r2SCAN-D4//ωB97X-D3(BJ) run on gas-phase dissociative ionization e⁻ + ZnH(OEt) → ZnH + OEt⁺ (rearranged) + 2 e⁻ (remark: not checked against measurements) finished: thermochemical threshold energy at 0 K = 9.95 eV
r2SCAN+rVV10 run on adsorbed Ni2 cluster on the basal plane of monolayer 1T-HfS₂, lowest-energy flat-lying configuration finished: shortest Ni-Ni distance within the cluster = 2.35 Å, shortest distance to a surface S atom = 2.11 Å, net Bader charge on the cluster = 0.43 e, net Hirshfeld spin moment on the cluster = 0.0 μB, adhesion energy against the free cluster frozen in this shape (positive if bound) = 5.72 eV
transition-state theory on r2SCAN+rVV10 run on adsorbed Ru monomer on clean NiSi(010) (Miller indices referred to the Pnma cell with shortest edge b) (remark: this method missed its lab check on barriers; probably depends on the cell's size; the thin slab distorts; the surface is metastable, as it has a lower form) finished: rate per path of hopping in the easiest direction (25 °C) = 7.4e-20 s⁻¹, rate per path of hopping in the easiest direction (100 °C) = 1.9e-13 s⁻¹, rate per path of hopping in the easiest direction (250 °C) = 3.9e-06 s⁻¹, rate per path of hopping in the easiest direction (400 °C) = 0.044 s⁻¹
harmonic transition-state theory on RPBE//rev-vdW-DF2 run on reaction MoCpCl* → Mo(Cp)* + Cl* on Mo(110) finished: log10 of the forward rate constant in s⁻¹ (200 °C) = 8.5, log10 of the forward rate constant in s⁻¹ (300 °C) = 9.3, log10 of the forward rate constant in s⁻¹ (400 °C) = 9.9, log10 of the backward rate constant in s⁻¹ (300 °C, per site at unit coverages) = 10.6
PBE0-D3(BJ)//ωB97X-D3(BJ) run on dissociation of SiCl₃ into SiCl₂ and Cl in the gas phase (remark: not checked against measurements) finished: bond dissociation energy at 0 K = 2.99 eV
PBE0-D3(BJ)//ωB97X-D3(BJ) run on gas-phase electron-impact dissociative ionization e + PH₂(NH₂) → PH(NH₂)⁺ + H + 2e (remark: not checked against measurements) finished: thermochemical threshold energy at 0 K = 10.55 eV
r²SCAN run on amorphous InGaZnO4 of low density (4.75 g/cm³), O atom (bonded to 3 In and 1 Zn; 3.76 Å from the defect) at an O vacancy (charge +2; the missing O was bonded to 1 In and 2 Ga; nearest metals Ga at 1.9 Å, Ga at 2.0 Å, In at 2.4 Å, Ga at 3.3 Å and Ga at 3.5 Å) (remark: not checked against measurements; a learned potential made the glass; without the cell's charged background, about 0.2 eV higher per unit of positive charge; with the core hole its sign may differ) finished: initial-state O 1s binding-energy shift (relative to its element's mean in the defect-free film) = 0.12 eV, initial-state O 1s binding-energy shift (relative to the same atom without the defect) = 0.16 eV
r2SCAN+rVV10 run on clean AlN(000-1)-2×2 with Al adatoms, reaction GaCl(g) → GaCl* (adsorption of a growth species), 1.00 nm² cell (remark: not checked against measurements; a bond of the slab itself opens) finished: adsorption energy (negative if bound) = -1.55 eV
rev-vdW-DF2//r2SCAN+rVV10 run on atomic O adsorbed on α-cristobalite SiO2(101) with 4.9 single silanols per nm², 0.61/nm² coverage (remark: the same calculation in r2SCAN+rVV10 missed its lab check; at best metastable, as a reacted form is lower in r2SCAN+rVV10; a bond of the surface opens) finished: adsorption energy (negative if bound) = -1.52 eV, adsorption energy (against half a free O2 molecule) = 1.56 eV
r2SCAN+rVV10 run on polar orthorhombic (Pca21) ZrO2 with Er on 6.25% of the cation sites and compensating vacancies on 1.56% of the O sites, (001) film at +2% biaxial strain, one quasi-random Zr30Er2O63 cell finished: density = 6.015 g/cm³, effective polar phonon frequency = 279 cm-1
r2SCAN+rVV10//rev-vdW-DF2 run on COOH(a) → CO₂(a) + H(a) on the Rh(111) facet (remark: the same calculation in rev-vdW-DF2 missed its lab check; the slab's lower magnetic state isn't used) finished: activation barrier from the adsorbed reactant = 1.05 eV
r²SCAN run on amorphous GaZnO_x (Ga/Zn = 5/1), Ga atom (bonded to 5 O; 2.37 Å from the defect) at interstitial H (charge +1; as a hydroxyl; nearest metals Ga at 2.4 Å, Zn at 2.4 Å, Ga at 2.6 Å, Ga at 3.1 Å and Ga at 3.2 Å) (remark: not checked against measurements; a learned potential made the glass; without the cell's charged background, about 0.2 eV higher per unit of positive charge; with the core hole its sign may differ) finished: initial-state Ga 1s binding-energy shift (relative to its element's mean in the defect-free film) = 0.43 eV, initial-state Ga 1s binding-energy shift (relative to the same atom without the defect) = 0.74 eV
r2SCAN+rVV10 run on unsupported 8-cation-layer ZrO₂ (011) slab cleaved from the monoclinic P21/c phase, double-sided HF adsorption, 1 per side per 38 Å² cell (remark: not checked against measurements) finished: surface energy (mean of both faces, relative to the crystal and free HF at 0 K) = 0.6 J/m2, energy relative to the bulk monoclinic (P21/c) phase and free HF at 0 K = 178.4 meV per cation, energy change from the bare film (per HF taken up, negative if favorable) = -2.838 eV
HSE run on zinc blende Ge₀.₅Si₀.₅ (F-43m), Ir_Ge finished: highest stable charge = 1 e, lowest stable charge = -1 e
ωB97M-V//ωB97X-D3(BJ) run on the gas-phase dissociative electron attachment e⁻ + SiHBrI2 → SiHBrI⁻ + I (remark: not checked against measurements) finished: thermochemical threshold energy at 0 K = 0.21 eV
rev-vdW-DF2 run on Al(CH3CH(CH2)CH3)(acac) adsorbed on Al/Ni-terminated NiAl(110), acac: acetylacetonate finished: net Bader charge on the adsorbate = 0.46 e, work function change on adsorption (one adsorbate per 1.64 nm²) = -0.69 eV, highest harmonic wavenumber of the adsorbate = 3116 cm-1